compound; symmetry; system; method; remark; result; experimental value
SrGeSe3; C2/m, monoclinic; (0 0 1) surface plane, 18.8 Å thin film; LDA; -; IP 5.13 eV; -
NaFeGe2O6 pyroxene; -; neutral vacant oxygen site (2-fold site), 40-atom supercell; r²SCAN; not the ground state; "average outward displacement of the defect's nearest neighbors -0.056 angstrom; maximum atomic displacement in the host lattice 0.319 angstrom"; -
monoclinic hafnium dioxide; -; (1 0 0) surface plane, 15.1 Å thin film; LDA; -; EA 3.96 eV; HfO2 (phase not stated): electron affinity = 2.7 eV
BaCa3Al8; P3m1, trigonal; scandium replacing calcium (next to 12 Al, 3 Ba and 1 Ca), 1 in every 9 substituted; PBEsol; -; "a 5.706 angstrom; unit cell dimension c 9.206 angstrom; average distance from the dopant site to its 16 nearest neighbors 3.349 angstrom; relative change in volume per atom -1.337 %"; -
MgScPt; Pnma, orthorhombic; (0 0 1) surface plane, 12.4 Å thin film; HSE06; -; electronic density of states near the Fermi level (within about 0.2 eV) 0.479 states/eV per atom; -
Rb2NaMnF6; -; (100) film, ca. 12 Å thick, outermost fluorine exchanged for bromine; r²SCAN; doubtful; electron work function 5.24 eV; -
KHBr2; P63/mmc; (11-20) surface, 10.2 Å film; HSEsol; -; computed minimum direct band gap 5.590 eV; -
MnBi2S4; P-1, triclinic; -; r²SCAN; not the ground state; max. atomic spin moment ms 4.482 μB; -
ZrSeTe; P63mc; sheet, 5 layers; LDA; -; electronic density of states near the Fermi level (within about 0.2 eV) 0.242 states/eV per atom; -
La2AsSb; P4/mmm; (110) surface, 15.7 Å film; PBEsol; -; computed electronic band gap 0.00 eV; -
Sc2ZrIn; -; (100) film, t_film ≈ 13 Å, surface ∥ parent {110}_tet; PBEsol; -; electronic density of states near the Fermi level (within about 0.2 eV) 1.511 states/eV per atom; -
Ru3PtGa4; R-3m; neutral Pt vacancy, 32-atom cell; r²SCAN; -; electronic density of states near the Fermi level (within about 0.4 eV) 0.379 states/eV per atom; -
LaCoC; P42/mmc, tetragonal; gadolinium replacing lanthanum, 1 in every 8 substituted; r²SCAN; doubtful: the cells may be in different spin or electronic states, so their differences needn't come from the stated change; "electronic density of states near the Fermi level (within about 0.4 eV) 0.531 states/eV per atom; net spin magnetisation per cell 13.56 μB"; -
Ti6AuGa5; Immm, orthorhombic; -; r²SCAN; -; V/N 15.6 Å3/atom; -
FeIrPt6; I4/mmm, tetragonal; (1 0 0) surface plane, 3.9 Å thin film; PET-OMat-S (machine-learned potential); -; surface energy γ 2.06 J m⁻²; -
V4AlSe8; F-43m, cubic; neutral aluminum self-interstitial, 26-atom host supercell, chemical potentials taken from the elemental phases; PET-OMat-S (machine-learned potential); -; formation energy E_f 1.03 eV; -
Cs2IrOCl5; Cmcm, orthorhombic; (0 0 1) surface plane, 4.3 Å thin film; r²SCAN; -; max. atomic spin moment ms 0.775 μB; -
zinc(II) sulfide; P3m1, trigonal; carbon replacing sulfur (site 8 of 8), 1 in every 24 substituted; r2SCAN+D3(BJ); doubtful: it includes the strain energy of another functional's geometry; ΔE_sub 6.42 eV; -
MgNiP; P63/mmc, hexagonal; -; PBEsol; -; electronic density of states near the Fermi level (within about 0.4 eV) 0.472 states/eV per atom; -
KH2PO4; Fdd2; Si substituting for P, 1 in 4; HSE06; -; "computed largest gap near EF 4.699 eV; computed highest occupied to lowest unoccupied eigenvalue gap 2.174 eV; net spin magnetisation per cell 1 μB; max. atomic spin moment ms 0.405 μB"; undoped KH2PO4 (I-42d): band gap = 6.95 eV (298 K)
ZrNbV4; F-43m; Ti substituting for Zr, 1 in 4; r²SCAN; -; electronic density of states near the Fermi level (within about 0.4 eV) 1.562 states/eV per atom; -
MgScInS4; Imma, orthorhombic; bismuth replacing scandium, 1 in every 4 substituted; HISS; -; "computed largest gap near EF 1.518 eV; computed highest occupied to lowest unoccupied eigenvalue gap 1.518 eV"; -
Sr3In3SnGe2H3; R3; -; r²SCAN; -; "volumetric mass density 5.283 g/cm3; average distance from each atom to its closest neighbor 2.292 angstrom; a 7.813 angstrom; unit cell dimension c 15.60 angstrom; average distance between Ge and its 3 nearest neighbours 2.660 angstrom; average distance between Sn and its 3 nearest neighbours 2.809 angstrom"; -
HfTaCr; Imma, orthorhombic; -; HSE06; -; computed electronic band gap 0.00 eV; -
Cd3ZnS3Te; P3m1, trigonal; (11-20) surface plane, 10.3 Å thin film; r²SCAN; -; surface energy γ 0.21 J m⁻²; -
Li3Tl2Br5; C2/m, monoclinic; (0 1 0) surface plane, 8.3 Å thin film; HSE06; -; EA 2.38 eV; -
HfZr2N; R-3m, rhombohedral; (11-20) surface plane, 4.8 Å thin film; HSE06; -; electronic density of states near the Fermi level (within about 0.2 eV) 0.645 states/eV per atom; -
γ-copper(II) molybdate; P-1, triclinic; fluorine replacing oxygen (site 6 of 12), 1 in every 24 substituted; r2SCAN+rVV10; doubtful: it includes the strain energy of another functional's geometry; ΔE_sub -1.00 eV; -
Sr2PtAuN; P4/mmm, tetragonal; neutral vacant strontium site, 30-atom supercell; vdW-DF3-opt1; -; electronic density of states near the Fermi level (within about 0.4 eV) 0.425 states/eV per atom; -
Sc4TeS3Se; P-1, triclinic; -; MACE-MPA-0 (machine-learned potential); -; "polycrystalline transverse sound velocity 3.095 km/s; Debye temperature ΘD from the average sound velocity 366.5 K"; -
Sn4Ge3Si3; Cm; neutral Si vacancy (site 1 of 3), 30-atom cell, from the pure elements; PET-OMat-S+D3(BJ) (machine-learned potential); -; formation energy E_f 1.89 eV; -
Y4MnRe5Ni2Si8; I-42m; -; r²SCAN; -; total magnetic moment per atom 0.16 μB per atom; -